First-principles data

Ir(111), with a quarter layer of O in fcc hollows (2×2), surface Ir atom (bonded to 9 Ir, and to C of the adsorbate; 1.1 Å below the adsorbate-free surface's top heavy atom) beside the adsorbed product of the step RuCp2 → C10H9Ru* + H* (RuCp2 dissociates at a C-H bond of a ring), coverage 0.98 per nm² by PBEsol ΔSCF on r²SCAN+rVV10 geometries (remark: its lab check passed, but had no case like this; the product may have lower forms) => binding energy E_b of the iridium 4f7/2 level with respect to the Fermi energy after calibration to one experimental line 60.47 eV, binding energy offset of the iridium 4f7/2 photoemission peak from the substrate's own peak -0.34 eV